DFT results

r2SCAN on r2SCAN+rVV10 geometries predicts that a surface Ga atom (bonded to 3 N, and to C of the adsorbate; 0.2 Å above the adsorbate-free surface's top heavy atom) beside reacted InMe3 (split into CH3In (on Ga and N), CH3 (on N) and CH3 (on Ga)) on clean GaN(101̄0) slab (adsorbed at an areal density of 1.01/nm²) (remark: other products may be lower) has a Bader charge of Ga (ground state) of 1.51 e and a Bader charge of Ga (with the core hole, counting its charge) of 1.81 e.